| formula | case | method | remark | segregation energy at the most favorable site relative to the corresponding bulk CuAl₂ site, negative if segregating [eV] |
|---|---|---|---|---|
| titanium substituted on the Cu sublattice at the symmetric (112)[11̄0] tilt grain boundary in θ-CuAl₂ | solute coverage 1.21 atoms/nm² | PBEsol | not checked against measurements; may include another fault beside the boundary; a lower structure may exist | -1.25 |